According to r²SCAN, Cd3Te2Se (No. 9) has a lattice thermal conductivity along a at 300 K by the Boltzmann equation in r2SCAN of 4.23 W/(m K), a lattice thermal conductivity along b at 300 K by the Boltzmann equation in r2SCAN of 3.78 W/(m K), a lattice thermal conductivity along c at 300 K by the Boltzmann equation in r2SCAN of 4.25 W/(m K), a free path beyond which half of the heat is carried at 300 K by the Boltzmann equation in r2SCAN of 206.8 nm, a mean lattice thermal conductivity with one isotope of each element at 300 K by the Boltzmann equation in r2SCAN of 4.09 W/(m K) and a share of the heat-carrying phonons' scattering that is by four-phonon collisions at 300 K by the Boltzmann equation in r2SCAN of 24.0 %.

At the r2SCAN+rVV10 level, ordered MgSnAs1.5P0.5 (No. 5) shows a lattice thermal conductivity along a at 300 K by the Boltzmann equation in r2SCAN of 12.70 W/(m K), a lattice thermal conductivity along b at 300 K by the Boltzmann equation in r2SCAN of 11.45 W/(m K), a lattice thermal conductivity along c at 300 K by the Boltzmann equation in r2SCAN of 11.24 W/(m K), a free path beyond which half of the heat is carried at 300 K by the Boltzmann equation in r2SCAN of 197.5 nm, a mean lattice thermal conductivity with one isotope of each element at 300 K by the Boltzmann equation in r2SCAN of 12.24 W/(m K) and a share of the heat-carrying phonons' scattering that is by four-phonon collisions at 300 K by the Boltzmann equation in r2SCAN of 9.5 %.

At the r²SCAN level, Cd4BeTe5 (No. 82) shows a lattice thermal conductivity along a at 300 K by the Boltzmann equation in r2SCAN of 4.05 W/(m K), a lattice thermal conductivity along b at 300 K by the Boltzmann equation in r2SCAN of 4.05 W/(m K), a lattice thermal conductivity along c at 300 K by the Boltzmann equation in r2SCAN of 3.53 W/(m K), a free path beyond which half of the heat is carried at 300 K by the Boltzmann equation in r2SCAN of 186.3 nm, a mean lattice thermal conductivity with one isotope of each element at 300 K by the Boltzmann equation in r2SCAN of 3.92 W/(m K) and a share of the heat-carrying phonons' scattering that is by four-phonon collisions at 300 K by the Boltzmann equation in r2SCAN of 16.7 %.

At the r²SCAN level, double perovskite barium zinc tungstate shows a lattice thermal conductivity along a at 300 K by the Boltzmann equation in r2SCAN of 4.56 W/(m K), a lattice thermal conductivity along b at 300 K by the Boltzmann equation in r2SCAN of 4.56 W/(m K), a lattice thermal conductivity along c at 300 K by the Boltzmann equation in r2SCAN of 4.56 W/(m K), a free path beyond which half of the heat is carried at 300 K by the Boltzmann equation in r2SCAN of 10.7 nm, a mean lattice thermal conductivity with one isotope of each element at 300 K by the Boltzmann equation in r2SCAN of 4.60 W/(m K) and a share of the heat-carrying phonons' scattering that is by four-phonon collisions at 300 K by the Boltzmann equation in r2SCAN of 11.0 %.